DFT results

Crystal  Space group  System  Method  Result
cubic ordered Al0.25Ga0.75P  P-43m  -  HSE06  calculated widest gap near the Fermi level 2.256 eV; calculated gap between filled and empty levels 2.256 eV
tetragonal NbRh intermetallic  P4/mmm  substitutional Mo impurity at the Nb site (Mo(Nb)), site fraction 1/16  PET-OMAD-S (machine-learned potential)  substitution energy 0.3 eV